Q: What does r2SCAN on HSE06 geometries give for Ti on Al's site next to Zn on Al's site in wurtzite AlN [P63mc] (charge +1, spin 1/2, about Cs symmetry, nucleus: N with 3 Al at 1.90 to 1.91 Å and 1 Zn at 2.21 Å, with the most spin)?
A: The ¹⁴N nuclear quadrupole coupling constant is 4.75 MHz and the net unpaired spin inside the atomic Voronoi polyhedron is 0.521 electrons.

Q: What does HSE06 give for a N vacancy neighboring substitutional O on the N site in c-boron nitride (charge +1, spin 1/2, about Cs symmetry, nucleus: N with 4 B at 1.54 to 1.56 Å, 2.54 Å from the atom with the most spin, mean of 2 alike) (remark: this charge is never the stable one; the sign means little, as η is near 1)?
A: The ¹⁴N nuclear quadrupole coupling constant is -0.23 MHz and the ηQ is 0.93.

Q: What does r2SCAN on HSE06 geometries give for substitutional P on the N site neighboring substitutional Ca on the Ga site in gallium mononitride (charge 0, spin 1/2, about C3v symmetry, nucleus: N with 4 Ga at 1.95 to 1.97 Å, 3.13 Å from the atom with the most spin, mean of 3 alike)?
A: The ¹⁴N nuclear quadrupole coupling constant is 0.45 MHz and the net unpaired spin inside the atomic Voronoi polyhedron is 0.065 electrons.